At the DFT (r2SCAN) level, La1 Lu1 Se6 Si2 (R3, no. 146) shows a crystallographic density D_x of 4.83 g/cm^3, a ΔE vs. competing phases of 73 meV/atom and an atomization energy per atom of 4.57 eV/atom.

According to r2SCAN+rVV10, the (001) facet of Bi1 O7 W2 (I4/mmm, no. 139) has a surface formation energy of 0.30 J/m^2.

According to HSE06 with spin-orbit coupling where it matters, over all directions, Cd1 O2 Sr1 (R-3m, no. 166) has a conduction-band effective mass of 0.30 m_0.

According to DFT (r2SCAN), C5 Ti6 (P3₁12, no. 151) has a mean atomic volume of 11.1 Å³/atom.